DFT results

rutile TiO₂, Rh-on-Ti substitution, charge -1 / r2SCAN meta-GGA (remark: such values missed their lab check, which had only other elements) / Ti 2p binding-energy shift from the defect-free crystal in the initial-state approximation (average of 2 atoms 2.9 Å from the defect center): -0.12 eV / Ti 2p binding-energy shift from the defect-free crystal in the initial-state approximation (average of 2 atoms 3.6 Å from the defect center): -0.07 eV